Q: What does MS1 give for antiperovskite Cu₄N?
A: The calculated VBM–CBM gap is 0.00 eV.

Task: estimate the rev-vdW-DF2 result for NpOBr (P4/nmm) (remark: doubtful).
Answer: calculated VBM–CBM gap 0.00 eV

Task: estimate the mTASK result for KNa2YBr5Cl (P1).
Answer: calculated VBM–CBM gap 6.67 eV

Q: What does HISS give for L12 ScRh₃(311) surface (5.8 Å film)?
A: The calculated VBM–CBM gap is 0.00 eV.